First-principles data

Calculations on LaAuSi2 (Cmcm) with DFT (r2SCAN) yield a volume-normalised absorption cross-section of a small spherical particle in water over 400–700 nm of 13 μm²/μm³ and a volume-normalised absorption cross-section of a small spherical particle in water over 700–1350 nm of 5.6 μm²/μm³.
With r2SCAN+rVV10, we obtain for Sn2SeCl2 (No. 166) a theoretical smallest direct gap of 1.17 eV and a theoretical band gap including spin-orbit coupling of 1.11 eV.
Calculations on YRu2Ga2B (P4/mmm) with DFT (r2SCAN) yield a magnitude of the B quadrupole coupling constant of 1.56 MHz and a highest NQR transition frequency for B of 0.779 MHz.
With DFT (r2SCAN), we obtain for La3Rh2CuIn3 (No. 189) a number of electrons in occupied 3d states per Cu atom of 9.7, an occupied Cu 3d band centre relative to E_F of -3.18 eV, a number of electrons in occupied 5s states per In atom of 1.2, an occupied In 5s band centre relative to E_F of -5.61 eV, a number of electrons in occupied 5p states per In atom of 2.1 and an occupied In 5p band centre relative to E_F of -2.29 eV.
With DFT (r2SCAN), we obtain for Ba2NiRhSn4 (No. 38) an orbital-resolved DOS at E_F for Ba 5d (eV⁻¹ per Ba atom) of 0.36, an orbital-resolved DOS at E_F for Ni 3d (eV⁻¹ per Ni atom) of 0.52, an orbital-resolved DOS at E_F for Rh 4d (eV⁻¹ per Rh atom) of 0.53, an orbital-resolved DOS at E_F for Sn 5s (eV⁻¹ per Sn atom) of 0.038 and an orbital-resolved DOS at E_F for Sn 5p (eV⁻¹ per Sn atom) of 0.38.
Calculations on Rb3CeAc2S6 (No. 12) with r2SCAN+rVV10 yield a number of electrons in occupied 4p states per Rb atom of 6.0, a normalized first moment of the occupied Rb 4p projected density of states about the VBM of -11.67 eV, a number of electrons in occupied 5d states per Ce atom of 1.7, a number of electrons in occupied 4f states per Ce atom of 1.2, a normalized first moment of the occupied Ce 4f projected density of states about the VBM of -0.27 eV and a number of electrons in occupied 6d states per Ac atom of 1.7.
Calculations on AgIn8Bi2 (C2/m) with DFT (r2SCAN) yield a bare plasma frequency ω_pl of 5.47 eV, an rms electron group velocity at E_F of 8.44 ×10⁵ m/s, a bulk resistivity × electron mean free path of 14.8 ×10⁻¹⁶ Ω m², a min. plasma freq. of 5.01 eV, a maximum plasma frequency of 6.05 eV and a best-axis ρλ of 13.0 ×10⁻¹⁶ Ω m².
With DFT (r2SCAN), we obtain for Sr3Ag4Ga2 (No. 12) a bandwidth of hyperbolic dispersion of 0.00 eV and an average interband ε₂ between 800 and 2500 nm of 41.
Calculations on Y2CuZn3 (Pmm2) with DFT (r2SCAN) yield a volume-normalised absorption cross-section of a small spherical particle in water over 400–700 nm of 36 μm²/μm³ and a volume-normalised absorption cross-section of a small spherical particle in water over 700–1350 nm of 4.6 μm²/μm³.
With DFT (r2SCAN), we obtain for Zr6C2N (No. 162) a principal component of the electric field gradient at the zirconium site of 2.33 ×10²¹ V/m², a η_Q(Zr) of 0.20, a magnitude of the Zr quadrupole coupling constant of 9.90 MHz, a highest NQR transition frequency for Zr of 2.95 MHz, a principal component of the electric field gradient at the carbon site of 0.10 ×10²¹ V/m² and a η_Q(C) of 0.00.
With DFT (r2SCAN), we obtain for Li2PuN2 (No. 164) a magnitude of the N quadrupole coupling constant of 0.211 MHz and a highest NQR transition frequency for N of 0.189 MHz.
Calculations on Cs2RbAg3Sb2 (No. 166) with r2SCAN+rVV10 yield an energy above the ground-state hull of 33 meV atom⁻¹, a cohesive energy per atom of 2.57 eV/atom, a calculated density of 5.36 g cm⁻³ and a DFT+SOC formation energy of -0.385 eV/atom.
With DFT (r2SCAN), we obtain for MgAg7 (Fm-3m) a d_NN(Ag–Ag) of 2.91 angstrom and a nearest-neighbour Mg–Ag distance of 2.91 angstrom.
With DFT (r2SCAN), we obtain for Pd7AuTe2 (No. 139) (remark: metallic, and in good metals electrons carry most of the heat) a Pugh ratio (K/G) of 5.42, a P-wave velocity V_P of 3.92 km/s, a shear wave velocity of 1.51 km/s, an average sound velocity of 1.71 km/s, a Debye temperature θ_D of 194 K and a minimum lattice thermal conductivity of 0.56 W m-1 K-1.
Calculations on Mg4Ag2Al (R-3m) with DFT (r2SCAN) (remark: metallic, and in good metals electrons carry most of the heat) yield a Pugh ratio (K/G) of 3.37, a P-wave velocity V_P of 4.32 km/s, a shear wave velocity of 1.99 km/s, an average sound velocity of 2.24 km/s, a Debye temperature θ_D of 246 K and a minimum lattice thermal conductivity of 0.63 W m-1 K-1.
Calculations on ScNbMo14 (Cmmm) with DFT (r2SCAN) yield a resistivity–mean free path product along the worst axis of 11.7 ×10⁻¹⁶ Ω m².